First-principles data

ordered Hf0.5Zr0.5SiS (Imma, #74) | RPBE | energy of mixing from ZrSiS and HfSiS in the P4/nmm structure: -0.225 meV/atom